Simulation summary

[r2SCAN+rVV10] Ru(0001) (clean surface), Br atom (bonded to H, and to Ru of the surface) of intact adsorbed HBr, coverage 0.99 per nm² (remark: at best metastable, as a reacted form is lower): length of the Br–H bond = 1.44 Å, Br–Ru(surf) bond length = 2.63 Å, z coordinate relative to the highest non-hydrogen atom of the slab without adsorbate = 2.7 Å